Crystal	Space group	Theory	Result
RuMg2Li3O6	C2/m, no. 12	r²SCAN	site magnetic moment (max.) 1.63 μB; saturation magnetization 0.00 T; ferromagnetic stabilization energy relative to the lowest competing magnetic order -19 meV per magnetic atom
Sn2Co3Fe11	Pm-3m, no. 221	r²SCAN	site magnetic moment (max.) 2.88 μB; saturation magnetization 2.05 T; absolute spin polarisation at the Fermi level 40 %; ferromagnetic stabilization energy relative to the lowest competing magnetic order 156 meV per magnetic atom